DFT results

r²SCAN run on Ba₂Ir₂In (C2/c) finished: shear elastic modulus = 25.6 GPa, elastic modulus (E) = 67.4 GPa, transverse contraction ratio = 0.32, D_calc = 9.45 g/cc, bulk modulus (K) = 59.9 GPa, universal anisotropic index = 0.27
r²SCAN run on Ca₂Cu₅Ga₅ (Pmmm) finished: 450 nm reflectance = 59 %, 550 nm reflectance = 59 %, 633 nm reflectance = 59 %, 650 nm reflectance = 60 %
r2SCAN+rVV10 run on C₁₄H₁₄FeO₇ (P2₁) finished: ⟨V_Bader⟩(Fe) = 9.0 Å^3, ⟨V_Bader⟩(H) = 6.4 Å^3, ⟨V_Bader⟩(C) = 8.5 Å^3, ⟨V_Bader⟩(O) = 17.2 Å^3
r²SCAN run on CaY2Zn2 (P4/mbm) finished: Y 4d orbital occupancy per atom = 2.5, occupied Y 4d band center relative to the Fermi level = -1.24 eV, Zn 3d orbital occupancy per atom = 9.9, occupied Zn 3d band center relative to the Fermi level = -7.08 eV
r2SCAN+U+rVV10 run on NiS₂O₆F₂ (P3̄) finished: local magnetic moment on Ni = 1.75 μB
r²SCAN run on V₂NiGa (Immm) finished: volume = 12.8 Å^3/atom
r2SCAN+rVV10 run on CdIn₂I₂Cl₂ (C2/m) finished: hole effective mass at 8° from the a axis = 0.80 m0, hole effective mass along b = 1.6 m0, effective hole mass along a direction tilted 8° from the normal to the a–b plane = 3.7 m0
r2SCAN+U run on Mg4VO5 (I4/m) finished: V NQCC (absolute value) = 1.29 MHz, highest NQR transition frequency for V = 0.276 MHz
r2SCAN+rVV10 run on C10H8O2 (P-1) finished: electron density-of-states effective mass = 7.2 m0, effective density of states for electrons at room temperature = 4.9e+20 cm⁻³, energy difference between the first and second conduction bands = 0.07 eV, hole effective mass mh* = 12 m0, density-of-states mass md* for holes = 16 m0, Nv at room temperature = 1.6e+21 cm⁻³
r²SCAN run on MgPd₅Si₂ (Immm) finished: NN Pd–Si separation = 2.32 Å, NN Mg–Pd separation = 2.96 Å
r2SCAN+rVV10 run on C₇H₉Cl₄Hg₂NO (P1̄) finished: E above hull = 179 meV per atom, E_coh = 4.07 eV/atom, D_calc = 3.47 g/cc, E_form (SOC) = -0.347 eV/atom
r²SCAN run on Hf₃Cu₂Ge₃ (Cmcm) finished: color coordinate L* = 76, a* coordinate in CIELAB color space = -1, CIELAB b* = 2, C* value in CIELAB color space = 2
r2SCAN shifted to the HSE06 gap run on Tb₃YN₄ (Cmmm) (remark: 4f levels left out) finished: calculated E_onset − Eg = 0.28 eV, energy at which direct absorption first reaches 10 per micrometre = 1.30 eV, direct absorption coefficient at 589 nm = 21 per μm, ideal solar cell efficiency η (thickness L = 0.5 μm, direct absorption) = 23.3 %
r²SCAN run on Rh₂Al₈Si (C2/m) finished: volume = 15.2 Å^3/atom
HSE06 run on AgCu₂F₆ (P2₁/c) finished: calculated electronic band gap = 2.78 eV
r²SCAN run on Sc₄GeTe₃ (I4/mmm) finished: D(EF) = 0.48 per eV per atom